Relaxed structures from a DFT study of the etch step SF4(g) → F (on 2 Ga) + SF3 (on 1 O) (SF4 breaking its S-F bond) on bare β-Ga2O3(010)

They can include metastable forms, forms that only their symmetry keeps from distorting, and reference structures, such as a clean host or a free molecule. Many lattices were held, and may come from another functional. Learned potentials proposed many of the starting structures, and made any amorphous part.

A slab (4 F, 48 Ga, 72 O and 1 S atoms), relaxed in r2SCAN+rVV10 with the first 40 atoms held:
125
Lattice="11.595 0 0 -2.9132 11.8541 0 0 0 25" pbc="T T F"
O 1.456 0.069 6.014
O 7.253 0.069 6.014
O 1.499 3.641 6.036
O 7.296 3.641 6.036
O 4.134 3.983 6
O 9.931 3.983 6
O -1.263 7.878 6.001
O 4.535 7.878 6.001
O 1.372 8.219 6.035
O 7.17 8.219 6.035
O 1.416 11.791 6.014
O 7.213 11.791 6.014
Ga 1.415 1.8 6.404
Ga 7.213 1.8 6.404
Ga -0.049 4.481 6.366
Ga 5.748 4.481 6.366
Ga 2.92 7.38 6.366
Ga 8.718 7.38 6.366
Ga 1.456 10.06 6.404
Ga 7.253 10.06 6.404
Ga 4.34 0.983 7.488
Ga 10.137 0.983 7.488
Ga 3.006 4.064 7.471
Ga 8.803 4.064 7.471
Ga -0.135 7.796 7.471
Ga 5.663 7.796 7.471
Ga -1.469 10.877 7.488
Ga 4.329 10.877 7.488
O 0.099 5.854 7.574
O 5.896 5.854 7.574
O 2.772 6.006 7.574
O 8.57 6.006 7.574
O 0.068 2.008 7.723
O 5.866 2.008 7.723
O 2.818 2.07 7.684
O 8.616 2.07 7.684
O 0.053 9.79 7.684
O 5.85 9.79 7.684
O 2.803 9.852 7.723
O 8.6 9.852 7.723
O 9.977 4.063 9.05
O 4.296 0.019 9.124
O 7.277 0.019 9.069
O 1.573 3.884 9.119
O 4.19 4.096 9.067
O -1.328 7.789 9.051
O 4.492 7.791 9.074
O 1.293 7.982 9.11
O 7.126 7.984 9.147
O -1.418 11.836 9.117
O 7.186 11.85 9.095
O 7.327 3.879 9.166
Ga 0.006 4.9 9.186
Ga 5.797 4.966 9.226
Ga 8.663 6.915 9.205
Ga 2.862 6.959 9.184
Ga 1.526 9.967 9.225
Ga 1.334 1.894 9.258
Ga 7.107 1.914 9.285
Ga 7.354 9.959 9.276
Ga -0.14 7.806 10.527
Ga 10.124 0.986 10.627
O 8.584 2.03 10.637
Ga 2.993 4.041 10.554
Ga 8.806 3.957 10.55
Ga 5.694 7.894 10.559
O 5.857 9.802 10.627
Ga 4.321 10.868 10.564
Ga 4.295 1.005 10.685
O 0.131 1.883 10.749
O 2.769 2.075 10.663
O 0.025 5.905 10.704
O 8.599 5.869 10.703
O 2.877 5.981 10.718
O 0.095 9.791 10.674
O 2.729 9.938 10.735
Ga -1.446 10.877 10.682
O 5.951 1.786 10.816
O 5.829 5.996 10.759
O 8.537 10.011 10.793
O -1.391 7.875 12.026
O 1.495 3.92 12.092
O 10.012 3.899 12.103
O 4.236 3.994 12.054
O 1.375 7.969 12.098
O 7.218 3.768 12.185
O 7.266 8.029 12.165
O 4.44 8.119 12.249
Ga 1.448 9.944 12.224
O 1.577 0.019 12.25
O 10.013 0.022 12.258
Ga -0.054 4.939 12.321
Ga 5.779 4.943 12.328
Ga 8.716 6.827 12.3
Ga 2.928 6.938 12.311
O 4.377 11.654 12.265
O 1.313 11.843 12.263
Ga 1.286 1.942 12.363
Ga 6.909 1.768 12.521
Ga 7.633 10.002 12.519
Ga 4.471 10.07 13.179
Ga 8.644 4.064 13.408
Ga 2.918 4.176 13.39
Ga -0.091 7.705 13.359
Ga 10.102 1.41 13.46
Ga 5.939 7.693 13.474
Ga 4.109 1.147 13.745
O 2.753 2.372 13.712
O 0.124 9.517 13.714
O 0.098 2.009 13.808
O 8.515 2.212 13.79
O 8.621 5.81 13.797
O 2.878 5.923 13.808
O -0.035 5.985 13.805
O 5.771 5.974 13.824
O 2.766 9.807 13.807
Ga -1.227 10.795 13.765
O 5.755 1.765 13.949
O 6.041 9.528 13.881
O 8.764 10.064 13.961
F 2.913 0.012 14.795
S 2.251 8.853 15.224
F 3.785 8.619 15.539
F 2.035 10.205 15.967
F 1.902 8.087 16.643

A slab (4 F, 48 Ga, 72 O and 1 S atoms), relaxed in r2SCAN+rVV10 with the first 40 atoms held:
125
Lattice="11.595 0 0 -2.9132 11.8541 0 0 0 25" pbc="T T F"
O 1.456 0.069 6.014
O 7.253 0.069 6.014
O 1.499 3.641 6.036
O 7.296 3.641 6.036
O 4.134 3.983 6
O 9.931 3.983 6
O -1.263 7.878 6.001
O 4.535 7.878 6.001
O 1.372 8.219 6.035
O 7.17 8.219 6.035
O 1.416 11.791 6.014
O 7.213 11.791 6.014
Ga 1.415 1.8 6.404
Ga 7.213 1.8 6.404
Ga -0.049 4.481 6.366
Ga 5.748 4.481 6.366
Ga 2.92 7.38 6.366
Ga 8.718 7.38 6.366
Ga 1.456 10.06 6.404
Ga 7.253 10.06 6.404
Ga 4.34 0.983 7.488
Ga 10.137 0.983 7.488
Ga 3.006 4.064 7.471
Ga 8.803 4.064 7.471
Ga -0.135 7.796 7.471
Ga 5.663 7.796 7.471
Ga -1.469 10.877 7.488
Ga 4.329 10.877 7.488
O 0.099 5.854 7.574
O 5.896 5.854 7.574
O 2.772 6.006 7.574
O 8.57 6.006 7.574
O 0.068 2.008 7.723
O 5.866 2.008 7.723
O 2.818 2.07 7.684
O 8.616 2.07 7.684
O 0.053 9.79 7.684
O 5.85 9.79 7.684
O 2.803 9.852 7.723
O 8.6 9.852 7.723
O 1.49 0.002 9.094
O 4.299 0.004 9.095
O 7.292 0.003 9.095
O 10.087 0.011 9.101
O 1.564 3.884 9.139
O 7.362 3.888 9.137
O 4.172 4.072 9.088
O 9.985 4.074 9.065
O -1.315 7.788 9.069
O 4.483 7.792 9.06
O 1.302 7.974 9.123
O 7.103 7.975 9.132
Ga 0.013 4.927 9.206
Ga 5.793 4.917 9.202
Ga 2.86 6.936 9.195
Ga 8.662 6.933 9.204
Ga 1.54 9.949 9.246
Ga 7.342 9.955 9.244
Ga 1.336 1.915 9.254
Ga 7.123 1.914 9.252
Ga 4.322 1.015 10.615
Ga 10.13 1.031 10.614
Ga 2.987 4.022 10.619
Ga 8.817 4.03 10.565
Ga -0.134 7.831 10.57
Ga 5.663 7.838 10.551
Ga -1.449 10.845 10.61
Ga 4.345 10.832 10.602
O 5.937 1.887 10.749
O 2.77 2.053 10.667
O 8.565 2.069 10.687
O 0.038 5.923 10.736
O 2.839 5.936 10.712
O 5.84 5.928 10.733
O 8.625 5.935 10.733
O 0.105 9.8 10.673
O 5.91 9.802 10.682
O 2.738 9.96 10.737
O 8.527 9.979 10.74
O 0.154 1.883 10.759
O 4.257 3.922 12.137
O 10.065 3.94 12.099
O 4.406 7.931 12.075
O -1.398 7.953 12.101
O 1.34 7.996 12.118
O 7.152 7.997 12.147
O 4.244 0.044 12.215
O 10.026 0.087 12.233
O 1.559 3.874 12.18
O 7.298 3.863 12.16
O -1.375 11.76 12.235
O 4.453 11.793 12.206
Ga 7.112 1.869 12.342
Ga 0.032 4.935 12.346
Ga 5.775 4.924 12.302
Ga 2.865 6.907 12.31
Ga 8.688 6.91 12.34
Ga 1.551 9.978 12.329
Ga 7.362 10.015 12.326
Ga 1.343 1.864 12.364
Ga 8.731 4.135 13.421
Ga -0.045 7.721 13.424
Ga 5.738 7.826 13.387
Ga -1.507 10.39 13.45
Ga 4.376 1.394 13.477
Ga 10.172 1.452 13.458
Ga 4.267 10.486 13.468
Ga 2.991 4.096 13.573
O 2.786 2.165 13.68
O 6.015 1.828 13.84
O 0.18 1.974 13.828
O 8.619 2.296 13.793
O 2.835 5.901 13.788
O 8.576 5.867 13.823
O -0.071 5.988 13.824
O 5.747 6.05 13.805
O 0.048 9.56 13.803
O 5.825 9.634 13.794
O 2.679 9.889 13.816
O 8.464 9.898 13.82
F 4.108 3.889 15.13
S 5.092 5.632 15.735
F 6.319 4.68 15.752
F 5.961 6.928 16.156
F 4.765 5.285 17.264

A slab (4 F, 48 Ga, 72 O and 1 S atoms), relaxed in r2SCAN+rVV10 with the first 40 atoms held:
125
Lattice="11.595 0 0 -2.9132 11.8541 0 0 0 25" pbc="T T F"
O 1.456 0.069 6.014
O 7.253 0.069 6.014
O 1.499 3.641 6.036
O 7.296 3.641 6.036
O 4.134 3.983 6
O 9.931 3.983 6
O -1.263 7.878 6.001
O 4.535 7.878 6.001
O 1.372 8.219 6.035
O 7.17 8.219 6.035
O 1.416 11.791 6.014
O 7.213 11.791 6.014
Ga 1.415 1.8 6.404
Ga 7.213 1.8 6.404
Ga -0.049 4.481 6.366
Ga 5.748 4.481 6.366
Ga 2.92 7.38 6.366
Ga 8.718 7.38 6.366
Ga 1.456 10.06 6.404
Ga 7.253 10.06 6.404
Ga 4.34 0.983 7.488
Ga 10.137 0.983 7.488
Ga 3.006 4.064 7.471
Ga 8.803 4.064 7.471
Ga -0.135 7.796 7.471
Ga 5.663 7.796 7.471
Ga -1.469 10.877 7.488
Ga 4.329 10.877 7.488
O 0.099 5.854 7.574
O 5.896 5.854 7.574
O 2.772 6.006 7.574
O 8.57 6.006 7.574
O 0.068 2.008 7.723
O 5.866 2.008 7.723
O 2.818 2.07 7.684
O 8.616 2.07 7.684
O 0.053 9.79 7.684
O 5.85 9.79 7.684
O 2.803 9.852 7.723
O 8.6 9.852 7.723
O 4.291 0.007 9.098
O 7.286 0.003 9.094
O 10.095 0.006 9.094
O 1.568 3.884 9.135
O 7.372 3.884 9.122
O 4.187 4.068 9.061
O 9.988 4.071 9.068
O -1.315 7.785 9.062
O 4.501 7.79 9.091
O 1.31 7.974 9.135
O 7.109 7.978 9.138
O -1.416 11.85 9.101
Ga 1.329 1.905 9.243
Ga 7.134 1.912 9.245
Ga 0.009 4.928 9.204
Ga 5.811 4.921 9.191
Ga 2.881 6.948 9.201
Ga 8.656 6.932 9.207
Ga 7.335 9.947 9.255
Ga 1.545 9.951 9.251
Ga 4.331 1.033 10.605
Ga 10.128 1.011 10.613
Ga 3.008 4.026 10.553
Ga 8.813 4.028 10.572
Ga -0.144 7.83 10.558
Ga 5.69 7.84 10.625
Ga -1.457 10.829 10.614
Ga 4.351 10.847 10.615
O 0.149 1.885 10.742
O 5.941 1.901 10.74
O 2.765 2.061 10.687
O 8.573 2.057 10.675
O 0.052 5.926 10.733
O 2.83 5.934 10.733
O 5.839 5.926 10.703
O 8.639 5.935 10.736
O 0.107 9.792 10.684
O 5.901 9.809 10.667
O 2.736 9.974 10.746
O 8.518 9.984 10.76
O 4.278 3.941 12.069
O 7.352 3.862 12.114
O 10.09 3.905 12.101
O -1.399 7.926 12.085
O 4.416 7.93 12.142
O 4.227 0.067 12.207
O 10.053 0.099 12.239
O 1.54 3.869 12.163
O 1.375 8.003 12.158
O 7.115 7.992 12.173
O -1.345 11.782 12.228
O 4.431 11.808 12.219
Ga 1.323 1.853 12.322
Ga 7.142 1.879 12.327
Ga -0.001 4.955 12.344
Ga 5.827 4.955 12.299
Ga 2.894 6.935 12.299
Ga 8.635 6.926 12.346
Ga 1.568 9.992 12.337
Ga 7.331 9.99 12.369
Ga 2.972 4.03 13.397
Ga 8.733 4.142 13.423
Ga -0.076 7.743 13.405
Ga 4.428 1.366 13.473
Ga 10.197 1.471 13.452
Ga -1.499 10.432 13.464
Ga 4.303 10.452 13.479
Ga 5.673 7.749 13.592
O 5.893 9.686 13.685
O 0.229 1.954 13.824
O 6.015 1.969 13.814
O 2.874 2.227 13.805
O 8.643 2.303 13.803
O 2.946 5.81 13.82
O 8.796 5.874 13.82
O 0.132 6.018 13.815
O 5.904 5.957 13.767
O 0.051 9.576 13.79
O 8.498 9.892 13.832
O 2.661 10.02 13.842
F 4.552 7.953 15.12
S 2.925 6.663 15.675
F 4.097 5.689 15.959
F 1.84 5.595 16.112
F 3.022 7.271 17.154

A slab (4 F, 48 Ga, 72 O and 1 S atoms), relaxed in r2SCAN+rVV10 with the first 40 atoms held:
125
Lattice="11.595 0 0 -2.9132 11.8541 0 0 0 25" pbc="T T F"
O 1.456 0.069 6.014
O 7.253 0.069 6.014
O 1.499 3.641 6.036
O 7.296 3.641 6.036
O 4.134 3.983 6
O 9.931 3.983 6
O -1.263 7.878 6.001
O 4.535 7.878 6.001
O 1.372 8.219 6.035
O 7.17 8.219 6.035
O 1.416 11.791 6.014
O 7.213 11.791 6.014
Ga 1.415 1.8 6.404
Ga 7.213 1.8 6.404
Ga -0.049 4.481 6.366
Ga 5.748 4.481 6.366
Ga 2.92 7.38 6.366
Ga 8.718 7.38 6.366
Ga 1.456 10.06 6.404
Ga 7.253 10.06 6.404
Ga 4.34 0.983 7.488
Ga 10.137 0.983 7.488
Ga 3.006 4.064 7.471
Ga 8.803 4.064 7.471
Ga -0.135 7.796 7.471
Ga 5.663 7.796 7.471
Ga -1.469 10.877 7.488
Ga 4.329 10.877 7.488
O 0.099 5.854 7.574
O 5.896 5.854 7.574
O 2.772 6.006 7.574
O 8.57 6.006 7.574
O 0.068 2.008 7.723
O 5.866 2.008 7.723
O 2.818 2.07 7.684
O 8.616 2.07 7.684
O 0.053 9.79 7.684
O 5.85 9.79 7.684
O 2.803 9.852 7.723
O 8.6 9.852 7.723
O 1.497 -0.001 9.097
O 4.292 0.003 9.1
O 7.283 0.003 9.091
O 10.093 0.006 9.095
O 1.569 3.88 9.132
O 7.364 3.883 9.125
O 4.188 4.063 9.063
O 9.984 4.068 9.066
O -1.312 7.792 9.066
O 4.501 7.796 9.089
O 1.312 7.98 9.138
O 7.112 7.98 9.141
Ga 1.33 1.907 9.245
Ga 7.121 1.912 9.248
Ga 0.009 4.923 9.2
Ga 5.805 4.926 9.196
Ga 8.662 6.935 9.207
Ga 2.88 6.95 9.195
Ga 1.543 9.949 9.254
Ga 7.339 9.949 9.255
Ga 4.328 1.003 10.623
Ga 10.126 1.016 10.612
Ga 3.011 4.018 10.561
Ga 8.8 4.024 10.566
Ga -0.138 7.834 10.568
Ga 5.692 7.841 10.617
Ga -1.453 10.844 10.615
Ga 4.351 10.841 10.602
O 0.15 1.882 10.744
O 5.932 1.889 10.746
O 2.77 2.05 10.692
O 8.562 2.05 10.673
O 0.047 5.927 10.721
O 2.842 5.931 10.713
O 5.836 5.928 10.711
O 8.641 5.934 10.732
O 0.108 9.803 10.688
O 5.904 9.809 10.667
O 2.729 9.986 10.762
O 8.524 9.991 10.76
O 1.534 3.876 12.134
O 4.264 3.935 12.093
O 7.337 3.86 12.11
O 10.07 3.893 12.089
O -1.387 7.932 12.098
O 4.426 7.945 12.149
O 10.046 0.097 12.238
O 1.376 7.997 12.154
O 7.138 7.991 12.169
O -1.334 11.796 12.23
O 4.424 11.803 12.211
O 4.25 0.075 12.259
Ga 1.331 1.876 12.331
Ga 7.133 1.88 12.329
Ga -0.015 4.939 12.319
Ga 5.812 4.949 12.307
Ga 2.905 6.916 12.289
Ga 8.659 6.917 12.343
Ga 1.558 9.986 12.356
Ga 7.358 9.995 12.369
Ga 10.195 1.479 13.442
Ga 2.931 4.135 13.418
Ga 8.721 4.138 13.419
Ga -0.055 7.714 13.42
Ga 4.335 10.447 13.438
Ga 4.399 1.468 13.456
Ga -1.475 10.432 13.454
Ga 5.723 7.736 13.557
O 5.913 9.669 13.692
O 0.222 1.965 13.822
O 6.018 1.963 13.822
O 2.847 2.302 13.809
O 8.635 2.298 13.797
O 2.897 5.892 13.82
O 8.743 5.869 13.822
O 0.048 5.974 13.8
O 5.868 5.951 13.782
O 0.076 9.576 13.77
O 8.52 9.902 13.833
O 2.719 9.914 13.85
F 4.762 7.943 15.292
S 2.833 7.784 15.443
F 1.226 7.698 15.717
F 3.112 6.643 16.449
F 2.971 8.932 16.484
